## a parallel bilayer of SnSe2 on GaSe sliding from AbbA BcA to AbbA CaB stacking, sites lettered from the bottom, anions in capitals, strained to a common lattice
r²SCAN+rVV10 results
remark: not checked against measurements
lattice constant: 3.780 Å
GaSe layer biaxial strain: 0.79 %
SnSe₂ layer biaxial strain: -0.92 %
change in the electrostatic potential offset (upper vacuum plateau minus lower): 53.9 mV
2D switchable OOP polarization (half the absolute change in dipole moment per area): 0.239 pC/m
interlayer binding energy (in AbbA BcA stacking): 15.36 meV/Å²

## trinickel aluminide (Ni₃Al) (Pm-3m), C at a vacancy trap on the Al sublattice, C in 6-fold Ni coordination
DFT-r2SCAN results
remark: run without spin, though r2SCAN would give the crystal moments
shortest C-Ni interatomic distance: 1.82 Å
d(C–nearest occupied ideal Ni site): 1.71 Å
off-centre distance of C from the nearest Al vacancy site: 3.0 Å

## a shorted capacitor of polar (Pca21) Hf0.5Zr0.5O2 (001) between W(110) electrodes, 8 cation planes thick, ordered alloy, bcc W strained to fit the film, abrupt single-domain model, polarization counted from cubic fluorite, with 1/2 H added for each outermost cation at its top interface, polarized toward the top interface, planes counted from the interface that the polarization points away from
r²SCAN+rVV10 results
remark: not checked against measurements
g(EF) for cation layer 1: 0.10 per eV per cation
g(EF) for cation layer 2: 0.0058 per eV per cation
g(EF) for cation layer 3: 0.00029 per eV per cation
g(EF) for cation layer 4: 2.3e-05 per eV per cation
g(EF) for cation layer 5: 5.2e-05 per eV per cation
g(EF) for cation layer 6: 0.00048 per eV per cation

## cobalt disilicide (CoSi₂) (Fm-3m), freestanding 4.91-nm-thick (111)-oriented thin film, 48 atomic layers, Si termination top and bottom, bulk-truncated d12(Si–Co) = 0.77 Å, 300 K, I ∥ [10-1], site-projected within atomic spheres
DFT-r2SCAN results
fraction of the ballistic conductance carried by layer 7 from the top (Si): 0.7 %
fraction of the ballistic conductance carried by layer 8 from the top (Co): 4.9 %
fraction of the ballistic conductance carried by layer 9 from the top (Si): 0.6 %
fraction of the ballistic conductance carried by layer 10 from the top (Si): 0.6 %
fraction of the ballistic conductance carried by layer 11 from the top (Co): 4.6 %
fraction of the ballistic conductance carried by layer 12 from the top (Si): 0.6 %

## single chlorine atom on a suspended graphene membrane with one carbon atom missing
rev-vdW-DF2 on r²SCAN+rVV10 geometries results
remark: barely checked against measurements
binding energy Eb at the lowest-energy site (with respect to the isolated atom, positive for binding): 3.29 eV
energy relative to ½ Cl2 (at its deepest site): -1.88 eV

## a-In-Zn-O (cation ratio In:Zn = 2:1), O atom (bonded to 4 In at 2.14 to 2.28 Å) (the 2nd highest in coupling of 3 such), non-defective cell, melt-quench realization 1
HSE06 on r²SCAN geometries results
remark: such values missed their lab check; a learned potential made the glass
¹⁷O NMR quadrupolar coupling parameter C_Q: -1.56 MHz

## H at an interstitial site in low-density amorphous InGaZnO₄, ρ = 5.53 g cm⁻³, 168-atom model no. 8
HISS + transition-state theory with r²SCAN prefactors results
remark: a learned potential made the glass; the activation energy is too high, to judge by measurements
Ea from an Arrhenius fit of the defect diffusivity over 100–400 °C, charge state +1: 1.57 eV
base-10 logarithm of the diffusivity prefactor D0 in cm²/s in the +1 charge state, 100–400 °C: -0.8

## RuAl (CsCl-type) Σ9[1-10](221) STGB with P on Al sites, solute coverage 1.25 atoms/nm²
DFT-PBEsol results
remark: not checked against measurements
E_seg at the most stable site vs. the same site type in bulk RuAl (negative if bound): -0.59 eV

## Si in place of one Al atom in the top plane of the Al/Rh-terminated RhAl(110) surface
rev-vdW-DF2 results
z(Si) − z(top atoms of clean surface): -0.09 Å
off-site displacement of Si: 0.09 Å
distance from the silicon atom to its nearest rhodium neighbor: 2.52 Å
distance from the silicon atom to its nearest aluminum neighbor: 3.00 Å
Bader charge of the silicon atom: 0.45 e
maximum host-atom displacement Δr_max: 0.07 Å

## gaseous InBr3(thf)⁻, doublet, anion of: tribromo(tetrahydrofuran)indium
ωB97X-D3(BJ) results
shortest In–Br bond length (central atom to ligand): 2.643 Å
longest center-to-ligand In–Br distance: 2.677 Å
In–O distance: 2.435 Å
smallest Br–In–Br valence angle: 117 deg
maximum Br-In-Br angle: 119 deg
smallest bromine–indium–oxygen angle: 80 deg

## wurtzite Al₀.₆₇Sc₀.₃₃N with Be on 12.5% of the cation sites and compensating vacancies on 4.17% of the N sites, unstressed single-domain crystal, disorder represented by a single Al₂₆Sc₁₆Be₆N₄₆ quasirandom cell
DFT-r2SCAN results
remark: not checked against measurements
elastic constant C11: 271 GPa
elastic constant C12: 137 GPa
elastic constant C13: 118 GPa
elastic constant C33: 178 GPa
elastic constant C44: 96 GPa

## the reaction CHC* → CH* + C* on Si-terminated tetragonal WSi2(112)
optB88-vdW//rev-vdW-DF2 results
remark: not checked against measurements; the surface itself rearranges
ΔrE for separately adsorbed species: 0.42 eV

## amorphous SiO₂ surface with an OH density of 4.1 nm⁻², full inhibitor layer of dichlorodimethylsilane (bound by SiMe2Cl2 + H* → SiC2H6Cl* + HCl), 1.45 nm² surface unit cell, packing density 2.8 molecules/nm²
r²SCAN+rVV10 results
remark: one patch of a glass that a learned potential made; the slab has a lower form; this layer may not form
HOMO level of the slab relative to vacuum: -7.09 eV
conduction band minimum of the slab relative to vacuum: -1.19 eV

## bare Ru(0001) slab, reaction C6H17N2Si* + NH3 → SiMe2(NMe2)2 + NH2* at a full inhibitor layer of bis(dimethylamino)dimethylsilane (bound by SiMe2(NMe2)2 → SiC6H17N2* + ½ H2; 1.9 per nm²), at a gas pressure of 10 Pa, in a 1.57 nm² simulation cell
transition-state theory on r²SCAN+rVV10 results
remark: this method missed its lab check on layers' densities and losses; the reference surface relaxed to a lower form
log10 of the desorption rate constant of the gaseous product in s⁻¹ at 250 °C: 10.2
base-10 logarithm of the reactive sticking coefficient, 250 °C: -8.5

## neutral F atom interacting with a second neutral F atom in vacuum, unrestricted formalism, lowest electronic state obtained
scalar-relativistic r²SCAN results
Nα − Nβ at R = 0.7 Å: 0.00
Nα − Nβ at R = 0.8 Å: 0.00
Nα − Nβ at R = 0.9 Å: 0.00
Nα − Nβ at R = 1 Å: 0.00
Nα − Nβ at R = 1.1 Å: 0.00
Nα − Nβ at R = 1.2 Å: 0.00

## layered hexagonal AlN alloyed with In (8.33% of the cation sublattice), flat layers imposed, epitaxially strained to the (0001) plane of the wurtzite phase at +3% biaxial strain, single Al₄₄In₄N₄₈ SQS
HSE06 on r²SCAN+rVV10 geometries results
remark: not checked against measurements
total energy relative to the wurtzite-structure film: 257.9 meV per formula unit